According to rev-vdW-DF2, (CH3)3CNH2 on Cp-precovered Mo(110) (2.3 Cp/nm²) (lateral cell area: 1.75 nm²) has a shortest interfacial N–Mo bond, adsorbate N to surface Mo of 2.34 Å, a maximum C-C bond length within the adsorbate of 1.54 Å and a d_C–N of the adsorbed species of 1.50 Å.